Simulation summary

## loss of one O atom from adsorbed CO₂ to the Rh(211) surface, leaving CO* and O*, at an oxygen precoverage of 15.0 atoms per nm², lateral cell area: 1.07 nm²
harmonic transition-state theory on rev-vdW-DF2 results
remark: this method missed its lab check on clean surfaces' barriers; the barrier may be too high, as the path starts above the reactants' lowest state; the layer rearranges into a higher form than its reference, and a lower one may exist; the search may have missed a lower arrangement of the layer
log10 of the reaction probability per collision from the gas (300 °C, if the layer doesn't block it): -23.3

## the reaction Ir(EtCp)(chd)* → Ir(cyclo[C(CHCH3)CHCHCHCH])(chd)* + H* on Ir(111) precovered with 1.2 (EtCp) per nm², 1.61 nm² cell, chd: 1,3-cyclohexadiene
harmonic transition-state theory on RPBE//rev-vdW-DF2 results
remark: any barrier to entering the layer is left out; may be too fast, as any rise to the separated fragments isn't counted
log10 of the reaction probability per collision from the gas (300 °C, if the layer doesn't block it): -20.7

## dissociation of adsorbed CO into adsorbed C and O atoms on Ru(10-15) with 8.9 preadsorbed CO per nm², lateral cell area: 1.35 nm²
harmonic transition-state theory on RPBE//rev-vdW-DF2 results
remark: the layer rearranges into a higher form than its reference, and a lower one may exist; the search may have missed a lower arrangement of the layer; any barrier to entering the layer is left out
log10 of the reaction probability per collision from the gas (300 °C, if the layer doesn't block it): -9.4

## the reaction Cu(hfac)(vtms)* → Cu(vtms)* + hfac* on Al-terminated θ-CuAl2(001) precovered with 5.5 CH3 per nm², 1.83 nm² cell, hfac: hexafluoroacetylacetonate, vtms: vinyltrimethylsilane, SiC5H12
harmonic transition-state theory on optB88-vdW//rev-vdW-DF2 results
remark: the same calculation in rev-vdW-DF2 missed its lab check on clean surfaces' barriers; the surface itself rearranges; the layer rearranges into a higher form than its reference, and a lower one may exist; may be too fast, as any rise to the separated fragments isn't counted
log10 of the reaction probability per collision from the gas (300 °C, if the layer doesn't block it): 0.0

## dissociation of adsorbed MoO₂Br₂ into adsorbed MoOBr₂ and O on Br-precovered Mo(110) (3.6 Br atoms per nm²), lateral cell area: 1.12 nm²
harmonic transition-state theory on r²SCAN+rVV10//rev-vdW-DF2 results
remark: the same calculation in rev-vdW-DF2 missed its lab check on clean surfaces' barriers; the layer rearranges into a higher form than its reference, and a lower one may exist; may be too fast, as any rise to the separated fragments isn't counted
log10 of the reaction probability per collision from the gas (300 °C, if the layer doesn't block it): 0.0

## MoO₂Cl₂* → MoO₂Cl* + Cl* on O-precovered, Si-terminated tetragonal MoSi₂(112) (7.3 O/nm²), lateral cell area: 1.24 nm²
harmonic transition-state theory on RPBE//rev-vdW-DF2 results
remark: the layer has a lower arrangement that the search missed; the surface itself rearranges; may include a further rebuilding of the surface; may be too fast, as any rise to the separated fragments isn't counted
log10 of the reaction probability per collision from the gas (300 °C, if the layer doesn't block it): 0.0